According to RPA+rSE@PBEsol//r²SCAN+rVV10, SiH4 on amorphous SiO2 with 4.1 Si-CH3 groups/nm² (coverage 0.69 × 10¹⁴ cm⁻², molecular state) (remark: not checked against measurements; one small patch, and a learned potential made the glass) has an adsorption energy (negative if bound) of -0.27 eV.
At the r²SCAN+rVV10 level, SiMeCl3 adsorbed on hydroxylated monoclinic HfO2(-111), with 2.3 terminal OH and 2.3 bridging OH per nm² (coverage 0.76 × 10¹⁴ cm⁻², molecular state) (remark: not checked against measurements; at best metastable, as a reacted form is lower in r2SCAN+rVV10) shows an adsorption energy (negative if bound) of -1.34 eV.